| formula | system | theory | remark | result |
|---|---|---|---|---|
| CO2 on an a-Al2O3 slab with a surface density of 7.2 F per nm² | associative (non-dissociative) adsorption at 0.90 nm⁻² | r2SCAN+rVV10 | not checked against measurements; one small patch, and a learned potential made the glass; the surface is metastable, as it has a lower form | adsorption energy, defined as E(adsorbate/surface) − E(surface) − E(free adsorbate) -0.58 eV |
| the aqueous cleavage of the Si-Si bond of SiH2(SiH3)-SiH3 (a cluster model of silicon) by HF with H3O⁺ | 3 further explicit waters, etchant at 1 mol/L, its parts already together, direct path with no adduct | PBE0-D3(BJ)/SMD//B3LYP-D4 | this method missed its lab check | ΔGRC relative to isolated reactants (T = 25 °C) 32.3 kJ mol⁻¹; transition-state free energy relative to infinitely separated reactants at 25 °C (Si–F bond forms as Si–Si bond breaks, with 3 H transfers) 140.4 kJ mol⁻¹; ΔG(separated reactants → product complex) at 25 °C -19.6 kJ mol⁻¹ |
| pristine bixbyite-type In2O3(111) | surface O atom (bonded to 2 In, and to Hf of the adsorbate; 0.3 Å above the adsorbate-free surface's top heavy atom) beside the adsorbed product of the step HfCl4 → HfCl3* + Cl*, surface coverage 0.56 nm⁻² | r2SCAN+rVV10 | the product may have lower forms | minimum bond distance r_min(O–In) 2.23 angstrom; longest O-In bond distance 2.25 angstrom; length of the O-Hf bond to the adsorbed species 1.98 angstrom |
| Mo(110) slab with a p(2×1) array of O adatoms in threefold-coordinated hollows (½ monolayer) | surface Mo atom (bonded to 10 Mo, and to Cl and Hf of the adsorbate; 1.1 Å below the adsorbate-free surface's top heavy atom) beside the adsorbed product of the step HfCl4 → HfCl3* + Cl*, surface coverage 0.89 nm⁻² | r2SCAN on r2SCAN+rVV10 geometries | the product may have lower forms | Bader charge on Mo in the ground state 0.16 e; QTAIM charge of Mo in the presence of the core hole, including the hole's charge -0.27 e |